First-principles data

Calculations on gaseous SeEtF (name: ethylfluoroselenium) with CCSD(T)//ωB97X-D3(BJ) (remark: not checked against measurements) yield an IP_vert of 8.99 eV, an adiabatic ionisation potential (AIP) of 8.88 eV, an adiabatic electron affinity EA_ad of 0.81 eV and a vertical detachment energy (VDE) of the anion of 2.33 eV.

With ωB97M-V//ωB97X-D3(BJ), we obtain for gaseous IrOI (name: iodooxoiridium) (remark: not checked against measurements; a ground state's spin is unsure; spin-contaminated) an IP_vert of 9.46 eV, an adiabatic ionisation potential (AIP) of 9.36 eV and an adiabatic electron affinity EA_ad of 2.78 eV.

With ωB97M-V//ωB97X-D3(BJ), we obtain for gaseous MnO(OH) (name: hydroxooxomanganese) (remark: not checked against measurements; spin-contaminated) an IP_vert of 9.99 eV, an adiabatic ionisation potential (AIP) of 9.48 eV, a vertical electron affinity (VEA) of 1.80 eV, an adiabatic electron affinity EA_ad of 1.95 eV and a vertical detachment energy (VDE) of the anion of 2.14 eV.

Calculations on gaseous ZnMe2(NCMe) (name: (acetonitrile)dimethylzinc) with r²SCAN-D4//ωB97X-D3(BJ) (remark: not checked against measurements) yield an IP_vert of 8.20 eV and an adiabatic ionisation potential (AIP) of 7.24 eV.

Calculations on gaseous FeF(CO)2 (name: dicarbonylfluoroiron) with PBE0-D3(BJ)//ωB97X-D3(BJ) (remark: not checked against measurements; a ground state's spin is unsure) yield an IP_vert of 8.25 eV, an adiabatic ionisation potential (AIP) of 7.72 eV, a vertical electron affinity (VEA) of 1.48 eV and an adiabatic electron affinity EA_ad of 1.87 eV.

With PBE0-D3(BJ)//ωB97X-D3(BJ), we obtain for gaseous Ru(N2) (name: (dinitrogen)ruthenium) (remark: not checked against measurements) an IP_vert of 7.29 eV, an adiabatic ionisation potential (AIP) of 7.15 eV, a vertical electron affinity (VEA) of 0.83 eV, an adiabatic electron affinity EA_ad of 0.91 eV and a vertical detachment energy (VDE) of the anion of 0.92 eV.

Calculations on gaseous GaMe2(NMe3) (name: dimethyl(trimethylamine)gallium) with PBE0-D3(BJ)//ωB97X-D3(BJ) (remark: not checked against measurements) yield an IP_vert of 5.79 eV, an adiabatic ionisation potential (AIP) of 4.71 eV, an adiabatic electron affinity EA_ad of 0.39 eV and a vertical detachment energy (VDE) of the anion of 0.85 eV.

With ωB97M-V//ωB97X-D3(BJ), we obtain for gaseous ReOCl (name: chlorooxorhenium) (remark: not checked against measurements) an IP_vert of 9.14 eV, an adiabatic ionisation potential (AIP) of 9.10 eV, a vertical electron affinity (VEA) of 1.80 eV, an adiabatic electron affinity EA_ad of 2.13 eV and a vertical detachment energy (VDE) of the anion of 2.32 eV.

With r²SCAN-D4//ωB97X-D3(BJ), we obtain for gaseous ZrS2 (name: zirconium disulfide) (remark: not checked against measurements) an IP_vert of 8.23 eV, an adiabatic ionisation potential (AIP) of 7.97 eV, a vertical electron affinity (VEA) of 2.01 eV, an adiabatic electron affinity EA_ad of 2.12 eV and a vertical detachment energy (VDE) of the anion of 2.18 eV.

With ωB97M-V//ωB97X-D3(BJ), we obtain for gaseous SbMe2(iPr) (name: isopropyldimethylantimony) (remark: not checked against measurements) an IP_vert of 8.15 eV and an adiabatic ionisation potential (AIP) of 7.66 eV.

Calculations on gaseous CClI2 (name: chlorodiiodomethyl radical) with B2GP-PLYP-D3(BJ)//ωB97X-D3(BJ) (remark: not checked against measurements) yield an IP_vert of 7.63 eV, a vertical electron affinity (VEA) of 1.07 eV, an adiabatic electron affinity EA_ad of 2.25 eV and a vertical detachment energy (VDE) of the anion of 3.05 eV.

Calculations on gaseous Ti(OiPr)4 (name: tetraisopropoxotitanium (TTIP)) with B2GP-PLYP-D3(BJ)//ωB97X-D3(BJ) (remark: not checked against measurements) yield an IP_vert of 9.16 eV, an adiabatic ionisation potential (AIP) of 8.46 eV, an adiabatic electron affinity EA_ad of 0.24 eV and a vertical detachment energy (VDE) of the anion of 1.00 eV.

With B2GP-PLYP-D3(BJ)//ωB97X-D3(BJ), we obtain for gaseous chd (name: 1,3-cyclohexadiene) an IP_vert of 8.27 eV and an adiabatic ionisation potential (AIP) of 8.00 eV.

Calculations on gaseous SiF(NH2)3 (name: triaminofluorosilane) with CCSD(T)//ωB97X-D3(BJ) (remark: not checked against measurements) yield an IP_vert of 9.67 eV and an adiabatic ionisation potential (AIP) of 9.16 eV.

Calculations on gaseous RhI (name: rhodium monoiodide) with ωB97M-V//ωB97X-D3(BJ) (remark: not checked against measurements; includes a large, rough spin-orbit shift) yield an IP_vert of 8.27 eV.

With PBE0-D3(BJ)//ωB97X-D3(BJ), we obtain for gaseous InCpMe (name: (cyclopentadienyl)(methyl)indium) (remark: not checked against measurements) an IP_vert of 6.53 eV, an adiabatic ionisation potential (AIP) of 5.83 eV, a vertical electron affinity (VEA) of 0.93 eV, an EA (adiabatic, to the rearranged anion) of 1.72 eV and an E(neutral) − E(anion) at the rearranged anion geometry of 2.31 eV.

With B2GP-PLYP-D3(BJ)//ωB97X-D3(BJ), we obtain for gaseous Rh(SiH3)(CO) (name: carbonyl(silyl)rhodium) (remark: not checked against measurements) an IP_vert of 8.38 eV, an adiabatic ionisation potential (AIP) of 8.02 eV, a vertical electron affinity (VEA) of 0.69 eV, an adiabatic electron affinity EA_ad of 1.26 eV and a vertical detachment energy (VDE) of the anion of 3.00 eV.

With CCSD(T)//ωB97X-D3(BJ), we obtain for gaseous LaBr (name: lanthanum monobromide) (remark: a ground state's spin is unsure; not a one-electron transition, so may not be a spectrum's first strong band) an IP_vert of 5.75 eV.

Calculations on gaseous SiF (name: fluorosilylidyne radical) with PBE0-D3(BJ)//ωB97X-D3(BJ) (remark: not checked against measurements) yield an IP_vert of 7.63 eV, a vertical electron affinity (VEA) of 0.88 eV and a vertical detachment energy (VDE) of the anion of 1.03 eV.

With PBE0-D3(BJ)//ωB97X-D3(BJ), we obtain for gaseous HfHCl3 (name: trichlorohydridohafnium) (remark: not checked against measurements) an IP_vert of 11.42 eV, an adiabatic ionisation potential (AIP) of 10.47 eV, a vertical electron affinity (VEA) of 0.60 eV, an adiabatic electron affinity EA_ad of 0.98 eV and a vertical detachment energy (VDE) of the anion of 1.93 eV.

With B2GP-PLYP-D3(BJ)//ωB97X-D3(BJ), we obtain for gaseous RhCp(CO)(CNMe) (name: carbonyl(cyclopentadienyl)(methyl isocyanide)rhodium) (remark: not checked against measurements) an IP_vert of 6.81 eV, an adiabatic ionisation potential (AIP) of 6.69 eV, an adiabatic electron affinity EA_ad of 0.12 eV and a vertical detachment energy (VDE) of the anion of 1.17 eV.

With r²SCAN-D4//ωB97X-D3(BJ), we obtain for gaseous ZnH(NHtBu) (name: (tert-butylamido)hydridozinc) (remark: not checked against measurements) an IP_vert of 7.85 eV and an adiabatic ionisation potential (AIP) of 7.67 eV.

With PBE0-D3(BJ)//ωB97X-D3(BJ), we obtain for gaseous Mo(CO)2(PMe3) (name: dicarbonyl(trimethylphosphine)molybdenum) (remark: not checked against measurements) an IP_vert of 6.84 eV, an adiabatic ionisation potential (AIP) of 6.52 eV, a vertical electron affinity (VEA) of 0.78 eV, an adiabatic electron affinity EA_ad of 0.84 eV and a vertical detachment energy (VDE) of the anion of 0.87 eV.

Calculations on gaseous SiCl3(acac) (name: (acetylacetonato)trichlorosilane) with ωB97M-V//ωB97X-D3(BJ) (remark: not checked against measurements) yield an IP_vert of 9.86 eV, an adiabatic ionization energy (AIE) with the cation as a loose complex of fragments of 8.80 eV, a vertical electron affinity (VEA) of 0.99 eV, an adiabatic electron affinity EA_ad of 1.58 eV and a vertical detachment energy (VDE) of the anion of 2.04 eV.

Calculations on gaseous SiCl(NCO) (name: chloro(isocyanato)silicon) with PBE0-D3(BJ)//ωB97X-D3(BJ) (remark: not checked against measurements) yield an IP_vert of 9.68 eV, an adiabatic ionisation potential (AIP) of 9.20 eV, a vertical electron affinity (VEA) of 1.06 eV, an adiabatic electron affinity EA_ad of 1.33 eV and a vertical detachment energy (VDE) of the anion of 1.58 eV.

Calculations on gaseous HOCl (name: hypochlorous acid) with r²SCAN-D4//ωB97X-D3(BJ) (remark: not checked against measurements) yield an IP_vert of 10.98 eV, an adiabatic ionisation potential (AIP) of 10.83 eV, an adiabatic electron affinity (anion is a weakly bound complex of fragments) of 2.11 eV and an E(neutral) − E(anion) at the optimised anion geometry (weakly bound fragments) of 4.34 eV.

Calculations on gaseous AsF (name: arsenic monofluoride) with B2GP-PLYP-D3(BJ)//ωB97X-D3(BJ) (remark: not checked against measurements) yield an IP_vert of 9.38 eV, an adiabatic ionisation potential (AIP) of 9.29 eV, a vertical electron affinity (VEA) of 0.83 eV, an adiabatic electron affinity EA_ad of 0.94 eV and a vertical detachment energy (VDE) of the anion of 1.02 eV.

With CCSD(T)//ωB97X-D3(BJ), we obtain for gaseous AlMe2(SMe) (name: (methanethiolato)dimethylaluminium) (remark: not checked against measurements) an IP_vert of 9.11 eV, an adiabatic ionisation potential (AIP) of 8.67 eV, an adiabatic electron affinity EA_ad of 0.19 eV and a vertical detachment energy (VDE) of the anion of 1.04 eV.

With ωB97M-V//ωB97X-D3(BJ), we obtain for gaseous HfF4(NCMe) (name: (acetonitrile)tetrafluorohafnium) (remark: not checked against measurements; probably too low, as the hole spreads too widely) an IP_vert of 13.33 eV.

Calculations on gaseous CH2(SiH3)2 (name: 1,3-disilapropane) with r²SCAN-D4//ωB97X-D3(BJ) (remark: this method's mean absolute error is over its lab check's limit) yield an IP_vert of 10.60 eV.

With B2GP-PLYP-D3(BJ)//ωB97X-D3(BJ), we obtain for gaseous WCl5(AsH3) (name: (arsine)pentachlorotungsten) (remark: not checked against measurements) an IP_vert of 8.03 eV, an adiabatic ionisation potential (AIP) of 7.87 eV, a vertical electron affinity (VEA) of 2.93 eV and an adiabatic electron affinity EA_ad of 3.20 eV.

Calculations on gaseous Ta(NtBu)H3 (name: (tert-butylimido)trihydridotantalum) with r²SCAN-D4//ωB97X-D3(BJ) (remark: not checked against measurements) yield an IP_vert of 9.28 eV, an adiabatic IE with rearrangement upon ionization of 8.05 eV, a vertical electron affinity (VEA) of 0.51 eV, an adiabatic electron affinity EA_ad of 0.73 eV and a vertical detachment energy (VDE) of the anion of 1.09 eV.